First-principles data

orthorhombic In2Al2NAs3 [Amm2] by DFT (PBEsol) → enthalpy of formation -0.2 eV/atom